Computed values

| formula | space group | case | theory | remark | result |
|---|---|---|---|---|---|
| 4H-SiC | P63mc, hexagonal | Fe substituting for Si, h configuration on the Si sublattice, M(q = +1) = 3 μ_B, M(q = 0) = 4 μ_B | HSE06 | the spin is unsure | transition level ε(0/+) measured from the VBM 0.47 eV; transition level ε(0/+) measured down from the CBM 2.67 eV |
| α-quartz SiO2 | P3221 | Sn on Si's site next to interstitial O, in its lowest form at each charge | HSE06 | not checked against measurements | transition level ε(0/+) measured from the VBM 1.75 eV; dε(+1/0)/dP, referenced to the VBM 18 meV/GPa; d(EC − ET)/dp, +1/0 level 88 meV/GPa |
| Pb on N's site in free-standing monolayer h-BN | - | - | rev-vdW-DF2 | such values missed their lab check | transition level ε(+/2+) measured from the VBM -1.90 eV; ε(+2/+1) − E_vac -7.87 eV; transition level ε(0/+) measured from the VBM 0.95 eV; ε(+1/0) − E_vac -5.03 eV; transition level ε(−/0) measured from the VBM 3.17 eV; ε(0/-1) − E_vac -2.80 eV |
| MgO | Fm-3m | Li on Mg's site | DD-RSH-CAM | the carriers may be the host's own; a charge may not be stable; the host's gap may be too wide; this method missed its lab check | transition level ε(0/+) measured from the VBM 1.44 eV |
| orthorhombic MgZnO2 | Pmc21, orthorhombic | Bi substituting for Zn, alloy with ordered site occupancies | r2SCAN with HSE06 band edges | spin-orbit coupling matters here, and is left out; an unsure finite-size correction; the host's gap may be too narrow | transition level ε(+/2+) measured from the VBM 0.74 eV; transition level ε(+/2+) measured down from the CBM 3.13 eV |
| bromellite (BeO) | - | Au substituting for Be | r2SCAN with HSE06 band edges | spin-orbit coupling matters here, and is left out; less sure for a partly filled d or f shell; the host's gap may be too narrow; this method missed its lab check | transition level ε(0/+) measured from the VBM 2.70 eV; transition level ε(0/+) measured down from the CBM 6.87 eV; transition level ε(−/0) measured from the VBM 3.61 eV; transition level ε(−/0) measured down from the CBM 5.95 eV |
| wurtzite ZnO | - | N-Al pair (N_{O}–Al_{Zn}), lowest formation energy configuration for each q | HSE06 | the pair may not be bound; not checked against measurements | transition level ε(0/+) measured from the VBM 0.65 eV; dε(+1/0)/dP, referenced to the VBM -18 meV/GPa; d(EC − ET)/dp, +1/0 level 34 meV/GPa |
| interstitial Y in amorphous AlN | - | cell average, taking the minimum-energy configuration from each cell | r2SCAN | not checked against measurements; a learned potential made the glass; a charge between them is left out, as it didn't stay on the guest | transition level ε(+/3+) measured from the VBM 1.05 eV |
| tetragonal rutile SnO2 | - | Ca substituting for Sn, spin-polarized, total moment 2 μB at charge state +2 and 3 μB at charge state +1, not the lowest-energy structure but a metastable one at charge state +2 | DD-r2SCAN | may be a broken-symmetry spin state; the spin is unsure | transition level ε(+/2+) measured from the VBM 0.61 eV; transition level ε(+/2+) measured down from the CBM 3.37 eV |
| zinc-blende InP | F-43m | Pt on In's site, net spin 3 μB at charge 0 and 2 μB at charge -1 | DD-r2SCAN | the spin is unsure | transition level ε(−/0) measured from the VBM 0.87 eV; transition level ε(−/0) measured down from the CBM 0.61 eV |
| wurtzite GaN | P63mc, hexagonal | Li-Mn pair (Li_{i}–Mn_{Ga}), lowest formation energy configuration for each q | r2SCAN | not checked against measurements | transition level ε(0/+) measured from the VBM 0.96 eV; dε(+1/0)/dP, referenced to the VBM 11 meV/GPa; d(EC − ET)/dp, +1/0 level 25 meV/GPa |
| wurtzite AlN | P63mc, hexagonal | vacancy-Sc pair (Vac_{Al}–Sc_{Al}), total spin moment of 2 μB in the -1 charge state and 1 μB in the -2 charge state | r2SCAN | this method missed its lab check | transition level ε(2−/−) measured from the VBM 1.91 eV; transition level ε(2−/−) measured down from the CBM 2.99 eV |
| CuAu-type InGaAs2 | - | Fe substituting for Ga, total spin moment of 5 μB in the 0 charge state and 4 μB in the -1 charge state | r2SCAN | one charge would lose its carrier to a band; this method missed its lab check | transition level ε(−/0) measured from the VBM 0.40 eV; transition level ε(−/0) measured down from the CBM -0.10 eV |
| Si-I | - | Li-Au pair (Li_{i}–Au_{Si}), total spin moment of 1 μB in the -1 charge state and 0 μB in the -2 charge state | HSE06 | - | transition level ε(2−/−) measured from the VBM 1.12 eV; transition level ε(2−/−) measured down from the CBM 0.02 eV |
| m-HfO2 | - | W-Si pair (W_{Hf}–Si_{Hf}), total spin moment of 0 μB in the +2 charge state and 1 μB in the +1 charge state | DD-r2SCAN | - | transition level ε(+/2+) measured from the VBM 3.50 eV; transition level ε(+/2+) measured down from the CBM 3.08 eV |
| wurtzite CdSe | P63mc | Nb on Cd's site | DD-RSH-CAM | spin-orbit coupling matters here, and is left out; less sure for a partly filled d or f shell | transition level ε(2+/3+) measured from the VBM 0.35 eV; transition level ε(2+/3+) measured down from the CBM 1.75 eV; transition level ε(+/2+) measured from the VBM 0.72 eV; transition level ε(+/2+) measured down from the CBM 1.38 eV |
| diamond (C) | - | N-Al pair (N_{C}–Al_{C}), lowest formation energy configuration for each q | r2SCAN | - | transition level ε(−/0) measured from the VBM 4.01 eV; dε(0/-1)/dP, referenced to the VBM 13 meV/GPa; d(EC − ET)/dp, 0/-1 level -8 meV/GPa |
| substitutional NO on the S site in freestanding single-layer 1T-SnS2 | - | - | r2SCAN+rVV10 + spin-orbit coupling | such values missed their lab check | transition level ε(−/0) measured from the VBM 1.42 eV; transition level ε(−/0) measured down from the CBM 0.54 eV; ε(0/-1) − E_vac -5.69 eV |
| ZrSiO4 | I41/amd | interstitial Ti | HSE06 | a lower state may be missing; less sure for a partly filled d or f shell; the host's gap may be too narrow; this method missed its lab check | transition level ε(3+/4+) measured from the VBM 2.03 eV; transition level ε(3+/4+) measured down from the CBM 4.43 eV; transition level ε(2+/3+) measured from the VBM 3.36 eV; transition level ε(2+/3+) measured down from the CBM 3.10 eV; transition level ε(+/2+) measured from the VBM 4.57 eV; transition level ε(+/2+) measured down from the CBM 1.89 eV |
| HfZrO4 | Pc, monoclinic | Sc-N pair (Sc_{Hf}–N_{O}), ordered phase of the alloy, minimum-energy defect configuration at each q | DD-r2SCAN | its two charges lie on unlike sites or axes; not checked against measurements | transition level ε(+/2+) measured from the VBM 2.15 eV; dε(+2/+1)/dP, referenced to the VBM 6 meV/GPa; d(EC − ET)/dp, +2/+1 level 8 meV/GPa |
| zinc-blende CdTe | F-43m, cubic | W substituting for Cd | HSE06 | spin-orbit coupling matters here, and is left out; less sure for a partly filled d or f shell | transition level ε(+/2+) measured from the VBM 0.72 eV; transition level ε(+/2+) measured down from the CBM 0.86 eV |
| HfSiO4 | I41/amd | Ru on Si's site | r2SCAN with HSE06 band edges | less sure for a partly filled d or f shell; a charge may not be stable; the host's gap may be too narrow | transition level ε(2−/−) measured from the VBM 5.38 eV; transition level ε(2−/−) measured down from the CBM 1.87 eV; transition level ε(3−/2−) measured from the VBM 5.42 eV; transition level ε(3−/2−) measured down from the CBM 1.83 eV |
| zinc-blende GaP | F-43m | Pd on Ga's site, net spin 2 μB at charge +1 and 3 μB at charge 0 | DD-r2SCAN | the spin is unsure | transition level ε(0/+) measured from the VBM 0.20 eV; transition level ε(0/+) measured down from the CBM 2.15 eV |
| cubic GaAs | - | interstitial Mo, total spin moment of 1 μB in the +1 charge state and 0 μB in the 0 charge state | HISS | this method missed its lab check | transition level ε(0/+) measured from the VBM 1.10 eV; transition level ε(0/+) measured down from the CBM 0.61 eV |
| monoclinic InGaZnO4 | P2/m, monoclinic | Zn-N pair (Zn_{Ga}–N_{O}), cations ordered, O site, first shell of 2 Ga + 2 Zn with mean distance 1.99 Å, m_tot = 2 μB at q = 0 and 1 μB at q = -1, metastable (not lowest-energy) state at q = -1 | DD-r2SCAN | one charge is never the lowest (negative U); the pair isn't bound at some charges | transition level ε(−/0) measured from the VBM 1.85 eV; transition level ε(−/0) measured down from the CBM 2.23 eV |
| cubic Ga7AlAs8 | F-43m, cubic | Ru substituting for Ga, ordered-alloy cell, site 4a, As coordination number 4, mean interatomic distance to these As atoms 2.46 Å | HSE06 | spin-orbit coupling matters here, and is left out; less sure for a partly filled d or f shell | transition level ε(0/+) measured from the VBM 0.68 eV; transition level ε(0/+) measured down from the CBM 0.80 eV; transition level ε(−/0) measured from the VBM 1.35 eV; transition level ε(−/0) measured down from the CBM 0.13 eV |
| rhombohedral LaAlO3 | R-3c | F on O's site next to Mg on Al's site, in its lowest form at each charge | HSE06 | not checked against measurements | transition level ε(0/+) measured from the VBM 0.22 eV |
| cubic Mg3CdTe4 | P-43m, cubic | Cu substituting for Mg, alloy with ordered site occupancies | r2SCAN+rVV10 with HSE06 band edges | spin-orbit coupling matters here, and is left out; less sure for a partly filled d or f shell; the host's gap may be too narrow; this method missed its lab check | transition level ε(0/+) measured from the VBM 0.30 eV; transition level ε(0/+) measured down from the CBM 2.45 eV; transition level ε(−/0) measured from the VBM 0.93 eV; transition level ε(−/0) measured down from the CBM 1.83 eV |
| anosovite-type Ta3N5 | - | Pt substituting for Ta, Wyckoff position 8f, coordinated by 6 N at 2.09 Å on average | r2SCAN with HSE06 band edges | spin-orbit coupling matters here, and is left out; less sure for a partly filled d or f shell | transition level ε(−/3+) measured from the VBM 0.93 eV; transition level ε(−/3+) measured down from the CBM 1.34 eV |
| tetragonal GeO2 | - | O vacancy defect, total spin moment of 1 μB in the +1 charge state and 0 μB in the 0 charge state | DD-r2SCAN | one charge is never the lowest (negative U) | transition level ε(0/+) measured from the VBM 3.25 eV; transition level ε(0/+) measured down from the CBM 1.75 eV |
| β-Si3N4 | P63/m, hexagonal | vacancy-B pair (Vac_{N}–B_{Si}), on N bonded to 3 Si at 1.73 Å on average, magnetization 1 μB per cell at charge +1 and 0 μB per cell at charge 0 | DD-r2SCAN | one charge is never the lowest (negative U) | transition level ε(0/+) measured from the VBM 1.42 eV; transition level ε(0/+) measured down from the CBM 5.53 eV |
| cubic GaAl3P4 | P-43m, cubic | interstitial Pt, alloy with ordered site occupancies | r2SCAN with HSE06 band edges | a lower state may be missing; spin-orbit coupling matters here, and is left out; less sure for a partly filled d or f shell | transition level ε(0/+) measured from the VBM 0.57 eV; transition level ε(0/+) measured down from the CBM 1.73 eV |